First-principles data

Calculations on vacancy-compensated Sc-doped zinc-blende Zn0.67Mg0.33O (Sc on 4.17% and vacancies on 2.08% of cation sites) (fully relaxed, single Zn29Mg16Sc2O48 SQS) with DFT-r2SCAN (remark: not checked against measurements) yield an E − E_wz of 43.2 meV per formula unit.

With DFT-PBEsol, we obtain for indium-doped rocksalt Zn0.67Mg0.33O, dopant site fraction 8.33%, compensating cation-vacancy site fraction 4.17% (fully relaxed, single Zn26Mg16In4O48 SQS) (remark: the same calculation in r2SCAN+rVV10 missed its lab check) an E − E_wz of 6.2 meV per formula unit.

With DFT-r2SCAN, we obtain for planar-constrained hexagonal h-AlN with 4.17% of the cations replaced by Be and 4.17% by Sn (fully relaxed, single Al44Be2Sn2N48 SQS) (remark: not checked against measurements) an E − E_wz of 254.5 meV per formula unit.

Calculations on halite-type ZnO with manganese replacing 33.3% of the host cations (fully relaxed, single Zn32Mn16O48 SQS) with DFT-PBEsol (remark: the same calculation in r2SCAN+rVV10 missed its lab check; an electronic state is unsure; a structure has almost no gap, so the k-mesh may be too coarse) yield an E − E_wz of 160.3 meV per formula unit.

Calculations on layered hexagonal (held flat) GaN with Sr on 4.17% of the cation sites and Sn on 4.17% of the cation sites (stress-free, one quasi-random Ga44Sr2Sn2N48 cell) with DFT (LDA) (remark: not checked against measurements) yield an E − E_wz of 448.1 meV per formula unit.

Calculations on layered hexagonal (held flat) AlN with Sr on 12.5% of the cation sites and Sn on 12.5% of the cation sites (stress-free, one quasi-random Al36Sr6Sn6N48 cell) with HSE06 on r2SCAN+rVV10 geometries (remark: not checked against measurements) yield an E − E_wz of 273.2 meV per formula unit.

With r2SCAN+rVV10, we obtain for zinc blende GaN with Ca on 16.7% of the cation sites and Nb on 8.33% of the cation sites (stress-free, one quasi-random Ga36Ca8Nb4N48 cell) (remark: not checked against measurements) an E − E_wz of 88.8 meV per formula unit.

Calculations on cubic rocksalt (B1) AlN with strontium and hafnium substituting 4.17% and 4.17% of the cations, respectively (fully relaxed, single Al44Sr2Hf2N48 SQS) with DFT-PBEsol (remark: the same calculation in r2SCAN+rVV10 missed its lab check) yield an E − E_wz of 261.4 meV per formula unit.

Calculations on zincblende Zn0.67Mg0.33O with 2.08% of the anion sites occupied by S (fully relaxed, single Zn32Mg16O47S SQS) with DFT-r2SCAN (remark: not checked against measurements) yield an E − E_wz of 27.3 meV per formula unit.

With r2SCAN+rVV10, we obtain for cubic rocksalt (B1) Al0.67Sc0.33N with zinc and hafnium substituting 8.33% and 8.33% of the cations, respectively (fully relaxed, single Al24Sc16Hf4Zn4N48 SQS) (remark: this method missed its lab check) an E − E_wz of 49.7 meV per formula unit.

With HSE06 on r2SCAN+rVV10 geometries, we obtain for zb-Al0.75Sc0.25N:Mg,Hf with Mg on 4.17% and Hf on 4.17% of cation sites (fully relaxed, single Al32Sc12Hf2Mg2N48 SQS) (remark: not checked against measurements) an E − E_wz of 119.7 meV per formula unit.

With r2SCAN+rVV10, we obtain for zinc blende GaN with Be on 12.5% of the cation sites and Ti on 12.5% of the cation sites (stress-free, one quasi-random Ga36Be6Ti6N48 cell) (remark: not checked against measurements) an E − E_wz of -2.5 meV per formula unit.